Calculated properties

| formula | symmetry | system | theory | result |
|---|---|---|---|---|
| PbBi11F36 | C2 | - | r2SCAN0 | computed least direct gap 3.45 eV; density 8.64 g/cm³; energy above competing phases 27 meV/atom |
| O16 Sr2 Zr7 | R-3, rhombohedral | - | hybrid DFT (HSE06) | computed least direct gap 5.83 eV |
| AgIn2AsSe2 | I-4m2 | - | DFT (r2SCAN) | computed band gap 0.06 eV |
| B1 Br3 Y3 | I4132, cubic | (310)-oriented surface | DFT (r2SCAN) | work function 2.73 eV |